compound, case, method, remark, ΔE vs. bulk rutile (P42/mnm) [meV per cation], energy of the parent bulk crystal relative to bulk rutile (P42/mnm) [meV per cation]
a free-standing (111) film of 4 cation layers cut from brookite (Pbca) TiO2, "indexed on a 9.2 × 5.4 × 5.1 Å cell, bare", PBEsol on r2SCAN+rVV10 geometries, not checked against measurements; these methods wrongly put other TiO2 phases below rutile, 215.3, -41.9